Zr4Si3Sb5 in No. 115 by DFT (r2SCAN) -> electron occupation of the 4d subshell per zirconium atom 3.3, centre of gravity of the occupied Zr 4d states with respect to the Fermi energy -2.18 eV, electron occupation of the 3p subshell per silicon atom 2.8, centre of gravity of the occupied Si 3p states with respect to the Fermi energy -3.13 eV, electron occupation of the 5s subshell per antimony atom 1.6, centre of gravity of the occupied Sb 5s states with respect to the Fermi energy -9.45 eV